{"compound": "gas-phase dissociative electron attachment e⁻ + AlHMe2 → AlMe2 + H⁻", "method": "B2GP-PLYP-D3(BJ)//ωB97X-D3(BJ)", "remark": "not checked against measurements", "thermochemical threshold energy at 0 K [eV]": 3.03}
{"compound": "gas-phase dissociative electron attachment e⁻ + ZrF2(NMe2) → ZrF(NMe2)⁻ + F", "method": "r²SCAN-D4//ωB97X-D3(BJ)", "remark": "not checked against measurements", "thermochemical threshold energy at 0 K [eV]": 6.43}
{"compound": "Ti(NH2)2⁺ + NH2 + 2e⁻ channel in electron ionization of gas-phase Ti(NH2)3", "method": "ωB97M-V//ωB97X-D3(BJ)", "remark": "not checked against measurements", "thermochemical threshold energy at 0 K [eV]": 10.39}
{"compound": "the gas-phase dissociative ionization e⁻ + Sb(SiH3)3 → Sb(SiH3)2⁺ + SiH3 + 2 e⁻", "method": "PBE0-D3(BJ)//ωB97X-D3(BJ)", "remark": "not checked against measurements", "thermochemical threshold energy at 0 K [eV]": 10.55}
{"compound": "the gas-phase ion-pair formation e⁻ + SnH2(SiH3) → SnH2⁺ (as loosely held pieces) + SiH3⁻ + e⁻", "method": "B2GP-PLYP-D3(BJ)//ωB97X-D3(BJ)", "remark": "not checked against measurements", "thermochemical threshold energy at 0 K [eV]": 8.12}
{"compound": "gas-phase negative ion formation via e⁻ + AsF2Br → AsFBr⁻ + F", "method": "r²SCAN-D4//ωB97X-D3(BJ)", "remark": "not checked against measurements; a ground state's spin is unsure", "thermochemical threshold energy at 0 K [eV]": 3.27}
{"compound": "ion-pair dissociation of gaseous Rh(N2) into Rh⁻ and N2⁺ by electron impact", "method": "CCSD(T)//ωB97X-D3(BJ)", "remark": "not checked against measurements; an atom's spin-orbit lowering may be too small", "thermochemical threshold energy at 0 K [eV]": 15.23}
{"compound": "gas-phase negative ion formation via e⁻ + MoI5 → MoI4⁻ + I", "method": "PBE0-D3(BJ)//ωB97X-D3(BJ)", "remark": "not checked against measurements", "thermochemical threshold energy at 0 K [eV]": -2.24}
{"compound": "gas-phase dissociative electron attachment e⁻ + CrO2H(OiPr) → CrO2(OiPr)⁻ + H", "method": "ωB97M-V//ωB97X-D3(BJ)", "remark": "not checked against measurements; the double hybrid and the other functionals disagree", "thermochemical threshold energy at 0 K [eV]": -0.52}
{"compound": "the gas-phase dissociative ionization e⁻ + TiMe4 → TiMe3⁺ + CH3 + 2 e⁻", "method": "PBE0-D3(BJ)//ωB97X-D3(BJ)", "remark": "not checked against measurements", "thermochemical threshold energy at 0 K [eV]": 9.51}
{"compound": "dissociative electron attachment to gas-phase Co(OH) giving Co⁻ + OH", "method": "PBE0-D3(BJ)//ωB97X-D3(BJ)", "remark": "not checked against measurements", "thermochemical threshold energy at 0 K [eV]": 2.58}
{"compound": "gas-phase ion-pair formation e⁻ + MoCl(OMe) → Mo(OMe)⁺ + Cl⁻ + e⁻", "method": "r²SCAN-D4//ωB97X-D3(BJ)", "remark": "not checked against measurements", "thermochemical threshold energy at 0 K [eV]": 7.92}
{"compound": "Fe(C4H6)⁺ + CO + 2e⁻ channel in electron ionization of gas-phase Fe(C4H6)(CO)", "system": "ligand: butadiene", "method": "B2GP-PLYP-D3(BJ)//ωB97X-D3(BJ)", "remark": "not checked against measurements; spin-contaminated", "thermochemical threshold energy at 0 K [eV]": 8.36}
{"compound": "Re⁺ + O + 2e⁻ channel of gas-phase ReO electron ionization", "method": "r²SCAN-D4//ωB97X-D3(BJ)", "remark": "not checked against measurements; a ground state's spin is unsure; lacks the spin-orbit correction", "thermochemical threshold energy at 0 K [eV]": 12.83}
{"compound": "N⁺ + C + 2e⁻ channel of gas-phase CN electron ionization", "system": "parent molecule: cyano radical", "method": "r²SCAN-D4//ωB97X-D3(BJ)", "remark": "not checked against measurements", "thermochemical threshold energy at 0 K [eV]": 22.38}
{"compound": "gas-phase ion-pair formation e⁻ + IrCp(chd) → Ir(chd)⁺ + Cp⁻ + e⁻", "system": "chd: 1,3-cyclohexadiene", "method": "B2GP-PLYP-D3(BJ)//ωB97X-D3(BJ)", "remark": "not checked against measurements", "thermochemical threshold energy at 0 K [eV]": 9.84}